DFT results

Task: estimate the GGA-PBE result for Hf3Zr2TiN6(100) (C2/m) (d_slab = 9.5 Å).
Answer: density of states N(E) averaged over approximately EF ± 0.2 eV 0.429 states/eV per atom